Calculated properties

Formula & Symmetry & Method & Result & observed \\
\hline
ZrFeSi3 & Cmmm & PBE & net magnetic moment 0.0 μB/atom & - \\
sodium sulfide & P21/m, No. 11 & r2SCAN & density 2.04 g/cm³; energy above competing phases 43 meV/atom; cohesive energy 2.93 eV/atom & Na2S (antifluorite, Fm-3m): cohesive energy 207.4 kcal/mol, or 2.998 eV per atom; Na2S (cubic, Fm-3m): density 1.856 g/cm³ (287 K) \\
LiSc2Ge2 & P4/mbm, No. 127 & r2SCAN & shear modulus 55 GPa; Young's modulus 134 GPa & - \\
LiHgO & R-3m & r2SCAN & volume 15 Å³/atom & - \\
NbRh & Pmma & r2SCAN & formation energy -0.4 eV/atom & - \\
Ba6Fe3Ge5Te5 & R-3m, No. 166 & r2SCAN & formation energy -1.2 eV/atom & - \\
Ba2Lu2O5 & Cmcm & HSE06 & calculated band gap 4.0 eV & - \\
FeGeF8 & C2/m, No. 12 & r²SCAN+U & formation energy -2.3 eV/atom & - \\
Fe3CrO6 & Cmc21, No. 36 & r²SCAN+U & volume 11 Å³/atom & - \\
Li5Hg2As3Se12 & I-4, No. 82 & r2SCAN & Bader charge of Se -0.60 e & - \\
Zn5Te4S & I-4m2, No. 119 & r²SCAN+rVV10 & formation energy -0.6 eV/atom & - \\
Ra4SnSe2 & I41/amd, No. 141 & r2SCAN & volume 47 Å³/atom & - \\